{"compound": "Ni2Ge", "space_group": "P63/mmc", "system": "at 10 GPa", "method": "GGA-PBEsol", "average DOS within approximately ±0.2 eV of the Fermi level [states/eV per atom]": 0.574}
{"compound": "FeCoPtNi", "space_group": "#47", "method": "GGA-PBE", "average DOS within approximately ±0.2 eV of the Fermi level [states/eV per atom]": 0.677, "DOS spin polarization near EF [%]": -53.68, "arithmetic mean of the Voigt and Reuss shear moduli [GPa]": 102.1, "modulus of elasticity (Hill average) [GPa]": 262.9, "maximum site-projected spin moment [Bohr magnetons]": 2.891}
{"compound": "tungsten diarsenide", "space_group": "#12", "method": "r2SCAN+rVV10", "average DOS within approximately ±0.2 eV of the Fermi level [states/eV per atom]": 0.379}
{"compound": "ThZn4C4", "space_group": "#87", "method": "r2SCAN+SOC", "average DOS within approximately ±0.2 eV of the Fermi level [states/eV per atom]": 0.741}
{"compound": "Nb2W3", "space_group": "#69", "system": "+1.5% biaxial strain in the (001) plane", "method": "AM05", "average DOS within approximately ±0.2 eV of the Fermi level [states/eV per atom]": 0.529, "ΔE vs. the undeformed cell [meV/atom]": 8.574, "average of the two in-plane principal stresses (tension taken as positive) [GPa]": 5.529}
{"compound": "VZrGe2", "space_group": "#65", "system": "at 5 GPa", "method": "GGA-PBE", "average DOS within approximately ±0.2 eV of the Fermi level [states/eV per atom]": 0.654, "Fermi velocity averaged over the Fermi surface [10⁵ m/s]": 3.251}
{"compound": "L12 lanthanum tristannide", "method": "r²SCAN", "remark": "doubtful", "average DOS within approximately ±0.2 eV of the Fermi level [states/eV per atom]": 0.552, "Fermi velocity averaged over the Fermi surface [10⁵ m/s]": 6.044}
{"compound": "CuZn4As3", "space_group": "#187", "method": "PBE+D3(BJ)", "average DOS within approximately ±0.2 eV of the Fermi level [states/eV per atom]": 0.280}
{"compound": "Sn5Ge4Pb", "space_group": "#160", "method": "r2SCAN+SOC", "average DOS within approximately ±0.2 eV of the Fermi level [states/eV per atom]": 0.112}
{"compound": "MnFeCoPd", "space_group": "#38", "system": "+3% biaxial strain in the (001) plane, other dimensions held", "method": "GGA-PBE", "average DOS within approximately ±0.2 eV of the Fermi level [states/eV per atom]": 0.842, "DOS spin polarization near EF [%]": -61.72, "maximum site-projected spin moment [Bohr magnetons]": 3.680, "ΔE vs. the undeformed cell [meV/atom]": 24.12, "average of the two in-plane principal stresses (tension taken as positive) [GPa]": 9.032}
{"compound": "Pb3Si5", "space_group": "#8", "method": "rev-vdW-DF2", "average DOS within approximately ±0.2 eV of the Fermi level [states/eV per atom]": 0.335}
{"compound": "rocksalt hafnium mononitride", "measured": "shear modulus = 141 GPa (isotropic average), Young's modulus = 464 GPa (NaCl type), C11 = 679 GPa (rock salt), C12 = 119 GPa (rock salt)", "method": "DFT-LDA", "average DOS within approximately ±0.2 eV of the Fermi level [states/eV per atom]": 0.292, "Fermi velocity averaged over the Fermi surface [10⁵ m/s]": 11.28, "arithmetic mean of the Voigt and Reuss shear moduli [GPa]": 181.4, "modulus of elasticity (Hill average) [GPa]": 455.6, "C11 [GPa]": 699.2, "C12 [GPa]": 116.3}